Simulation summary

- Sr10N4SeS3 (P1, no. 1), (010) in-plane biaxial strain of -2%: rev-vdW-DF2 effective mass of electrons 0.27 m_0
- Cs2CuAuCl6 (I4/mmm): MACE-MPA-0 (machine-learned potential) formation energy per atom -1.2 eV/atom
- indium bismuthide (P-6m2, no. 187): RPA@r2SCAN formation energy per atom 0.1 eV/atom
- Ba3SnTe3S (Cm, no. 8): PBEsol formation energy per atom -1.4 eV/atom
- LiBrF6 (R-3m, no. 166): r2SCAN formation energy per atom -1.3 eV/atom
- intermetallic Rh3Co13 (Cmm2, no. 35), (010) in-plane biaxial strain of -2%: PBEsol a-axis length 4.959 angstrom, b lattice parameter 8.162 angstrom, unit-cell edge length c 8.500 angstrom, density 10.38 g/cm3, mean nearest-neighbour (NN) spacing 2.408 angstrom, shortest Rh nearest-neighbour distance 2.474 angstrom
- Ba3Y4O9 (R3), -1.2% biaxial strain in the (0001) plane: PBEsol strain energy Es 3.896 meV per atom, average of the two in-plane principal stresses (tension taken as positive) -2.950 GPa
- Ti2Ag (I4/mmm), -0.75% uniaxial strain along [100]: HSE06 calculated band gap 0.0 eV